{"formula": "hydrogen-passivated Ge(100)-2×1 surface with one hydrogen atom on each dimer atom", "case": "etch step (*Ge)2(*GeH)Ge(NH2) + HCl(g) → (*Ge)2GeCl(NH2) + *GeH2 (HCl breaking the Ge-Ge dimer bond), 1.28 nm² surface cell", "xc": "transition-state theory on RPBE//r²SCAN+rVV10", "remark": "r2SCAN+rVV10 missed its lab check on barriers; a higher saddle may lie on the way", "log10 of the rate of crossing the barrier in s⁻¹ (from the gas at 1 Torr, per free site, 250 °C)": -8.9, "log10 of the rate of crossing the barrier in s⁻¹ (from the gas at 1 Torr, per free site, 600 °C)": -4.1}